PBEsol predicts that the (010) PdIn₂ surface (Fddd) (4.9 Å thick) has a work function Φ of 4.26 eV.

HSE12 predicts that a (101) film of PtIn2 (about 11 Å thick) has a work function Φ of 4.35 eV.

AM05 predicts that the (110) surface of Sc2PdAg (Fm-3m) (4.7 Å film) has a work function Φ of 2.89 eV.

v2-sregTM predicts that the (001) Ti₃Ni₂Si₄ surface (C2/m) (13.6 Å thick) has a work function Φ of 3.91 eV.

GAM gives the (010) Ti₃In₂Se₆ surface (C2/m) (10.6 Å thick) a work function Φ of 4.16 eV.

TM predicts that a 2D sheet of AgSeO₃ has a work function Φ of 5.73 eV.

r2SCAN+SOC gives the (10-10) surface of Hf3Cu4Si2 (P-62m) (21.6 Å film) a work function Φ of 3.52 eV.

PBEsol predicts that a (100) film of Ir2CoZn (about 9 Å thick) (remark: doubtful) has a work function Φ of 5.18 eV.

HSE06 gives the (10-10) surface of SrIn5 (P6/mmm) (13.4 Å film) a work function Φ of 3.99 eV.

rev-vdW-DF2 gives the (110) VCrRuGa surface (F4̄3m) (8.4 Å thick) (remark: doubtful) a work function Φ of 4.79 eV.

PBEsol predicts that the (001) AgAl₆ surface (I4/mmm) (13.7 Å thick) has a work function Φ of 4.37 eV.

PBEsol gives the (001) Fe₂Ge surface (I4/mmm) (11.6 Å thick) a work function Φ of 4.14 eV.

r2SCAN+D3(BJ) predicts that a sheet of ZrSeTe (Cm) (2 layers) has a work function Φ of 5.05 eV.

vdW-DF2 predicts that a (101̄0)-oriented film of AuPd₂InSn₂ (thickness: approx. 12 Å, indexing: ordered cell) has a work function Φ of 4.62 eV.

HSE06+D3(BJ) gives a sheet of NbW2Mo2S10 (Cm) (2 layers) a work function Φ of 6.10 eV.

r2SCAN gives the (112̄0) Ti₂VC surface (P6₃/mmc) (7.3 Å thick) a work function Φ of 3.30 eV.